According to GW (G₀W₀@r2SCAN), Bi on the Ba site (BiBa) in scheelite-type barium tungsten oxide (I4_1/a) (1 out of 4) has a calculated maximum gap around the Fermi energy of 3.376 eV and a calculated occupied-unoccupied gap of 1.889 eV.

According to r2SCAN-L, triclinic CsGaCl3 (P-1) (remark: doubtful) has a directionally averaged hole effective mass (harmonic mean) of 2.090 m_0.

According to r2SCAN+rVV10, Pd on the Co site (PdCo) in cubic Mn2CoAl (F-43m) (1 out of 8) (remark: doubtful: the run may have ended in a false, metastable or unconverged electronic or spin state) has a M_tot per cell of 65 Bohr magnetons and a maximum local spin moment of 3.740 Bohr magnetons.

According to MVS, Se on the Cl site (SeCl) in rhombohedral CsICl6 (R-3m) (1 out of 24) has a M_tot per cell of 1.001 Bohr magnetons and a maximum local spin moment of 0.325 Bohr magnetons.

At the DFT-PBEsol level, tetragonal Mn5ZnGa4 (P4/mmm) shows a lowest zone-center optical phonon frequency (negative if imaginary) of 66.64 1/cm.

At the PBEsol+D3(BJ) level, Cd on the In site (CdIn) in a sheet of In2Si2P3Br3 (doped with 16.7% cadmium) (remark: doubtful) shows a work function Φ of 5.79 eV.

At the r2SCAN+SOC level, the (10-10) surface of TaNbW4 (P-3m1) (11.7 Å film) (remark: doubtful: it includes the strain energy of another functional's geometry) shows a γ_surf of 3.62 J/m2.

At the DFT-HSE06 level, a (100) film of MgCdZn4O6 (about 13 Å thick ({001} on the underlying tetragonal axes), with Ni for the outermost Zn) shows a maximum local spin moment of 1.745 Bohr magnetons.

At the AM05 level, hexagonal ZrNbN2 (P6_3mc) shows a density of states within about 0.4 eV of the Fermi energy of 0.396 states/eV per atom.

According to DFT-r2SCAN, trigonal NaLiNb2Se4 (P-3m1) has a lattice parameter a of 3.543 Å, a cell length c of 14.17 Å, a crystallographic density Dx of 5.731 g/cm^3, an avg. NN distance rNN of 2.668 Å and a separation of the closest pair of atoms of 2.626 Å.

At the DFT-r2SCAN level, the (001) surface of Sr2O5I (C2) (16.9 Å film) shows an avg. NN distance rNN of 2.045 Å, a vertical distance between the film's topmost and bottommost nuclei of 14.79 Å and a separation of the closest pair of atoms of 1.833 Å.

According to DFT-r2SCAN, a neutral Co-on-Sb antisite (CoSb) in trigonal cobalt(II) antimonate (P-31m) (27-atom supercell) (remark: not the ground state) has a M_tot per cell of 11 Bohr magnetons and a maximum local spin moment of 2.856 Bohr magnetons.